Calculated properties

| compound | space group | case | functional | magnetic disordering energy [meV per spin] | fraction of the local moment magnitude retained in the spin-disordered state [%] | change in pressure from ordered to disordered local moments [GPa] |
|---|---|---|---|---|---|---|
| Co2 Mg2 Ni1 Se5 | P-4m2, No. 115 | transition: Néel | r2SCAN | 5 | 101 | 0.3 |